First-principles data

B3LYP-D4/C-PCM with no outer waters gives the triply charged cation [La(NH2OH)(H2O)7]³⁺ in water (dodecahedral, singlet, ligand bound by 1 O on N, protonated at amine N; ligand, in any protonation state: hydroxylamine) a bond length from La to the ligand's O on N of 2.462 Å, a shortest bond length from La to water of 2.622 Å and a longest bond length from La to water of 2.693 Å.